{"formula": "alpha-aluminum oxide", "case": "Al-site La adjacent to Al-site C (La_{Al}–C_{Al}), charge 0, spin 1/2, about C1 symmetry, nucleus: Al with 6 O at 1.76 to 2.05 Å, 2.44 Å from the atom with the most spin", "xc": "hybrid DFT (HSE06)", "remark": "the isotropic part lacks core polarization", "principal ²⁷Al hyperfine value (smallest in size) [MHz]": 12.1, "principal ²⁷Al hyperfine value (middle in size) [MHz]": 12.5, "principal ²⁷Al hyperfine value (largest in size) [MHz]": 15.9}
{"formula": "pre-reactive complex for gas-phase ligand exchange between RhH2Cl and BH3 to form RhH3 and BH2Cl", "case": "spin-zero state", "xc": "ωB97X-D3(BJ)", "Rh-Cl distance (bond that the reaction breaks) [Å]": 2.23, "Rh-Cl Mayer bond order (bond that the reaction breaks)": 0.95, "B-H distance (bond that the reaction breaks) [Å]": 1.39, "B-H Mayer bond order (bond that the reaction breaks)": 0.51, "Rh-H distance (bond that the reaction forms) [Å]": 1.67, "Rh-H Mayer bond order (bond that the reaction forms)": 0.44}
{"formula": "non-crystalline Ta2O5 carrying 4.7 OH per nm² of surface", "case": "surface O atom (bonded to 2 Ta, and to Ti of the adsorbate; 3.2 Å below the adsorbate-free surface's top heavy atom) beside the adsorbed product of the step O-H* + O-Ti(NMe2)3* → (O)2Ti(NMe2)2* + HNMe2 (earlier: Ti(NMe2)4 binds at O-H and loses NMe2 as HNMe2), surface concentration Γ = 0.79 nm⁻²", "xc": "HSE06 ΔSCF on r2SCAN+rVV10 geometries", "remark": "its lab check passed, but had no case like this; one small patch, and a learned potential made the glass; the surface is metastable, as it has a lower form; the product may have lower forms", "core-level O 1s binding energy (from the vacuum level of the adsorbate-free surface, calibrated to one measured line) [eV]": 535.23, "core-level O 1s binding-energy shift (relative to the substrate's own line) [eV]": -0.08}
{"formula": "clean iridium (111) surface", "case": "ordered monolayer of the thiol C2H6S (R-SH → RS* + ½ H2, R = ethyl), 4.49 molecules/nm², 2 per cell", "xc": "BEEF-vdW on rev-vdW-DF2 geometries", "remark": "not checked against measurements", "work function of the uncoated surface [eV]": 5.72}
{"formula": "aqueous species Pb(C3H2O4)(OH)(H2O)2⁻", "case": "distorted seesaw, singlet, ligand bound by 1 carboxyl O; ligand, in any protonation state: malonate", "xc": "B3LYP-D4/C-PCM with no outer waters", "bond length from Pb to the ligand's carboxyl O [Å]": 2.428, "bond length from Pb to hydroxide [Å]": 2.226, "shortest bond length from Pb to water [Å]": 2.636, "longest bond length from Pb to water [Å]": 2.673}
{"formula": "amorphous GeSe2", "case": "reaction Ge-Se + NH3 → Ge-NH2 + H-Se of one molecule with one Ge-Se bond, at one 2.38 Å bond picked as typical, with the attacked Ge bonded to 4 Se, and the leaving Se to 2 Ge at an angle of 80° to the bond", "xc": "r2SCAN on r2SCAN+rVV10 geometries", "remark": "the same calculation in r2SCAN+rVV10 missed its lab check on reaction energies; a learned potential made the glass", "reaction energy (from the free gas and the empty glass, negative if favourable) [eV]": 1.03}
{"formula": "H interstitial in amorphous In-Sn-Zn-O (In:Sn:Zn = 1:1:1)", "case": "150-atom supercell, sample 4", "xc": "DFT (r2SCAN)", "remark": "a learned potential made the glass; not checked against measurements; the RPA puts such levels lower in energy", "transition level below conduction band (+1/-1, between each charge's most stable site, counting only the hydride at -1) [eV]": -1.44}
{"formula": "atomic Si adsorbed on stepped Mo(321)", "case": "Si at its most stable site, 1.8 atoms/nm²", "xc": "rev-vdW-DF2", "height of Si above the clean surface's top atoms [Å]": 0.69, "distance from Si to the nearest Mo [Å]": 2.53, "Bader charge of Si [e]": -0.40}
{"formula": "a-InGaZnO (In:Ga:Zn = 1:4:1)", "case": "Ga atom (neighbours O at 1.86, 1.86, 1.96, 1.97 and 1.99 Å; nearest metal Zn at 2.87 Å; 3.83 Å from the defect) at an O vacancy (charge +2; the missing O was bonded to 2 Ga and 1 Zn; nearest metals Ga at 2.2 Å, Zn at 2.5 Å, Ga at 2.9 Å, Ga at 3.0 Å and Ga at 3.2 Å)", "xc": "LAK on r2SCAN geometries", "remark": "such values missed their lab check; a learned potential made the glass; includes a lasting rearrangement of the glass", "quadrupole coupling C_Q of ⁷¹Ga [MHz]": -14.4, "field-gradient asymmetry η": 0.67}
{"formula": "isolated Zn adatom on clean wurtzite ZnO(10-10)", "xc": "rev-vdW-DF2", "remark": "the same calculation in r2SCAN+rVV10 missed its lab check on barriers", "hopping diffusion barrier in the easiest direction [eV]": 0.287, "hopping diffusion barrier in the second easiest direction [eV]": 0.447}
{"formula": "polar Pca2₁ Hf0.5Zr0.5O2 with anion-site C at 3.12% and charge-compensating O vacancies at 3.12% of the O sites", "case": "zero external stress, one Hf16Zr16C2O60 SQS supercell, one domain, index 1 for the long axis and 3 for the polar axis, pointing along P relative to fluorite", "xc": "DFT (r2SCAN)", "remark": "not checked against measurements", "elastic constant C11 [GPa]": 356, "elastic constant C22 [GPa]": 405, "elastic constant C33 [GPa]": 406, "elastic constant C23 [GPa]": 136, "elastic constant C13 [GPa]": 110, "elastic constant C12 [GPa]": 138}
{"formula": "a shorted capacitor of polar (Pca21) Hf0.5Zr0.5O2 (001) between Ti-ended TiN(111) electrodes", "case": "8 cation planes thick, ordered alloy, rock-salt TiN strained to fit the film, abrupt single-domain model, polarization counted from cubic fluorite, with La in place of all the outermost cations and 1/2 O removed for each outermost cation at its top interface, at the bottom electrode", "xc": "RPBE on r2SCAN+rVV10 geometries", "remark": "the same calculation in r2SCAN+rVV10 missed its lab check; sensitive to spin; includes any change in the interface's bonding", "change in the electron barrier on polarization switching (pointing away from the electrode minus toward it) [eV]": 0.51}